{"compound": "silver tantalum oxide (AgTa3O8)", "space_group": "Ibam, orthorhombic", "method": "r²SCAN", "net magnetic moment μ [μ_B/atom]": 0.00}
{"compound": "barium indium telluride (BaIn2Te4)", "space_group": "I422, tetragonal", "method": "r²SCAN+rVV10", "net magnetic moment μ [μ_B/atom]": 0.00}
{"compound": "gadolinium copper oxide (GdCuO2)", "space_group": "R-3m, rhombohedral", "method": "r²SCAN+U+rVV10", "net magnetic moment μ [μ_B/atom]": 0.00}
{"compound": "bismuth molybdenum oxide (Bi6MoO12)", "space_group": "P1, triclinic", "method": "HSE", "net magnetic moment μ [μ_B/atom]": 0.00}
{"compound": "layered perovskite distrontium iridium tetroxide", "method": "r²SCAN+rVV10", "remark": "the magnetic order is undecided", "net magnetic moment μ [μ_B/atom]": 0.14, "lab value": "saturation moment per atom 0.02 μB (weak ferromagnetic moment from spin canting, approximate)"}
{"compound": "thorium mercury carbide (Th2HgC)", "space_group": "R3m, rhombohedral", "method": "r²SCAN", "net magnetic moment μ [μ_B/atom]": 0.00}
{"compound": "Mn3Nb6O11", "space_group": "P-3m1", "method": "r²SCAN+U", "remark": "the magnetic order is undecided", "net magnetic moment μ [μ_B/atom]": 0.00}
{"compound": "Bi17In6AsO36", "space_group": "P1, triclinic", "method": "r²SCANh", "net magnetic moment μ [μ_B/atom]": 0.00}
{"compound": "gadolinium manganese copper phosphide (Gd2Mn3Cu9P7)", "space_group": "P-6, hexagonal", "method": "r²SCAN", "remark": "the magnetic order is undecided", "net magnetic moment μ [μ_B/atom]": 0.44}
{"compound": "terbium boride (TbB)", "space_group": "R-3m, rhombohedral", "method": "r²SCAN+D4", "remark": "4f moments left out; the magnetic order is undecided", "net magnetic moment μ [μ_B/atom]": 0.04}
{"compound": "BaAgIn2Sn", "space_group": "I4mm", "method": "r²SCAN", "net magnetic moment μ [μ_B/atom]": 0.00}
{"compound": "scandium hafnium silicide (Sc5Hf5Si6)", "space_group": "Amm2, orthorhombic", "method": "r²SCAN+rVV10", "net magnetic moment μ [μ_B/atom]": 0.00}